Simulation summary

LDA predicts that WTa3O8 in Cm (at 6 GPa) has a density of states within about 0.4 eV of the Fermi energy of 0.238 states/eV per atom.

GGA-PBE predicts that Ta3Al3C5 in P6_3/mmc has a density of states within about 0.4 eV of the Fermi energy of 0.256 states/eV per atom.